r²SCAN+rVV10 predicts that LiSbP₂Se₆ (P2₁) has a formation energy of -0.37 eV per atom.

r²SCAN+rVV10 predicts that CsInBr₃ (Fm3̄m) has a formation energy of -1.41 eV per atom.

PBEsol gives Hf2InC MAX phase (P63/mmc) a formation energy of -0.77 eV per atom.

r2SCAN predicts that Al₄P₂S₃ (Cc) has a formation energy of -1.01 eV per atom.

r2SCAN predicts that Tl₃(TeO₃)F (R3) has a formation energy of -1.20 eV per atom.

r2SCAN gives GaGeP (P3m1) a formation energy of -0.33 eV per atom.

r²SCAN+rVV10 predicts that Ba3GeO (Pnma) has a formation energy of -1.56 eV per atom.

r2SCAN gives LiSrH2Br (P4/nmm) a formation energy of -1.06 eV per atom.

r2SCAN predicts that S₂I₂ (C2) has a formation energy of 0.08 eV per atom.

r2SCAN gives RbHClF (Cm) a formation energy of -1.94 eV per atom.

r²SCAN+rVV10 gives KF₃ (Pnnm) a formation energy of -1.60 eV per atom.

r2SCAN gives Y₃Ru₂Te₂ (R3̄m) a formation energy of -1.01 eV per atom.

r²SCAN+rVV10 predicts that BiTaS₂ (P6₃/mmc) has a formation energy of -0.93 eV per atom.

r²SCAN+D4 gives ScSCl (Pmmn) a formation energy of -2.35 eV per atom.

r²SCAN+rVV10 predicts that AgSn₃SbTe₅ (R3m) has a formation energy of -0.20 eV per atom.

r2SCAN predicts that columbite-type ZrTi₂O₆ has a formation energy of -3.46 eV per atom.

r²SCAN+rVV10 predicts that Zr₂N₂ICl (R3m) has a formation energy of -1.92 eV per atom.

r2SCAN predicts that Rh₃InPbS₂ (R3̄m) has a formation energy of -0.55 eV per atom.

PBEsol predicts that BaAg₂ (Imma) has a formation energy of -0.25 eV per atom.

r2SCAN gives Li₃Zn₄TaSe₈ (P4̄) a formation energy of -0.96 eV per atom.

r2SCAN predicts that Ru₂HfGa (Fm3̄m) has a formation energy of -0.64 eV per atom.

r²SCAN+rVV10 gives BaCdPb (P6₃/mmc) a formation energy of -0.59 eV per atom.

r2SCAN predicts that Na₃BO₃ (Cmcm) has a formation energy of -2.14 eV per atom.

r²SCAN+rVV10 gives CsAsO2 (Cc) a formation energy of -1.61 eV per atom.

r2SCAN predicts that CaScMg₆B₄ (P3m1) has a formation energy of -0.25 eV per atom.

PBEsol predicts that Sc₃TcOs₄ (Im3̄m) has a formation energy of -0.20 eV per atom.

r2SCAN gives RbGeCl3 (R3m) a formation energy of -1.48 eV per atom.

r²SCAN+rVV10 gives YGeI (P3̄m1) a formation energy of -1.12 eV per atom.

PBEsol gives Mg₂TiRu₂ (I4/mmm) a formation energy of -0.24 eV per atom.

r2SCAN predicts that K₃(NO₂)₂I (C2/m) has a formation energy of -1.12 eV per atom.

r2SCAN predicts that Hg3Se (P4/mmm) has a formation energy of -0.01 eV per atom.

r2SCAN predicts that AuSnSb (P6₃/mmc) has a formation energy of -0.05 eV per atom.